r2SCAN meta-GGA run on LaPt8As2 [C2/m] (remark: with spin-orbit coupling) finished: energy relative to competing phases = 57 meV/atom
r²SCAN+rVV10 run on SnLi2Se3 [Cc] finished: energy relative to competing phases = -3 meV/atom, cohesion energy = 3.41 eV/atom
r2SCAN meta-GGA run on Pt3CaB [P4mm] (remark: with spin-orbit coupling) finished: energy relative to competing phases = 50 meV/atom
r²SCAN+U run on Fe2Bi5O12 [C2/m] finished: energy relative to competing phases = 55 meV/atom